First-principles data

r2SCAN+rVV10 gives a slab model of the orthorhombic Pbcn ZrO2 (111) surface (free-standing, 5 cation layers) (indexed on a 5.0 × 5.6 × 5.2 Å cell, with 4 H2O taken up on each face per 48 Å² cell) (remark: not checked against measurements; the Pbcn crystal isn't quite a minimum) an average nearest-neighbour bond length in cation plane 1 counted inwards from the surface (mean of upper and lower faces) of 2.094 angstrom, an average nearest-neighbour bond length in cation plane 2 counted inwards from the surface (mean of upper and lower faces) of 2.096 angstrom and an average nearest-neighbour bond length in cation plane 3 counted inwards from the surface (mean of upper and lower faces) of 2.097 angstrom.